Simulation summary

compound & system & functional & remark & result \\
\hline
a shorted capacitor of polar (Pca21) Hf0.5Zr0.5O2 (001) between Ti-ended TiN(111) electrodes & 8 cation planes thick, ordered alloy, rock-salt TiN strained to fit the film, abrupt single-domain model, polarization counted from cubic fluorite, with W in place of the metal of the electrode's first plane at its top interface, polarized toward the top interface & TASK on r2SCAN+rVV10 geometries & not checked against measurements & out-of-plane E-field in the film (negative if depolarizing) 4.1 MV/cm \\
gas-phase reaction Rh(CH$_{2}$CHCH$_{2}$)(CO)$_{2}$ + HBr → RhBr(CO)$_{2}$ + CH$_{3}$CHCH$_{2}$ & - & ωB97X-D3(BJ) & - & Rh-Br distance (new bond, first product) 2.37 Å; Mayer bond order of the new Rh-Br bond in the first product 0.84; Rh Hirshfeld charge (first product) 0.24 e; d(H–C) of the new bond in the second product 1.10 Å; Mayer bond order (MBO) of the newly formed H–C bond in the second product 0.96 \\
gaseous Ti(SiH3)(OMe)3 & name: trimethoxo(silyl)titanium & binary-encounter-Bethe (BEB) theory on G0W0 levels//ωB97X-D3(BJ) & not checked against measurements & σ$_{ion}$ (total, electron impact, 10 eV) 0.272 Å²; σ$_{ion}$ (total, electron impact, 12 eV) 1.16 Å²; σ$_{ion}$ (total, electron impact, 15 eV) 3.66 Å²; σ$_{ion}$ (total, electron impact, 20 eV) 8.73 Å²; σ$_{ion}$ (total, electron impact, 30 eV) 16.0 Å²; σ$_{ion}$ (total, electron impact, 50 eV) 21.9 Å² \\
HCl-exposed β-Si$_{3}$N$_{4}$(10$\bar{1}$0) with 4.5 NH$_{2}$/nm² and 4.5 NH/nm², after 0.8 HCl/nm² had adsorbed & 1.32 nm² surface cell & r2SCAN+rVV10 & - & modification-induced vacuum level shift, measured against the potential deep inside the slab 0.41 eV \\